Computed values

cubic In2O3, carbon-zinc pair (C(O)–Zn(In)), charge +3, C1 symmetry, local vibrational mode: the 3rd highest of 3, mainly a stretch of Zn-C by PBEsol at r²SCAN's lattice (remark: its lab check passed, but had no case like this) => harmonic wavenumber 749 cm-1
a free-standing (100) film of 6 cation layers cut from monoclinic (P21/c) HfO2, with 2 HF taken up on each face per 27 Å² cell by HSE06 on r²SCAN+rVV10 geometries (remark: not checked against measurements; sensitive to the arrangement of H; the k-mesh can miss a band edge) => electron affinity (from the bulk band edge, mean of both faces) 3.13 eV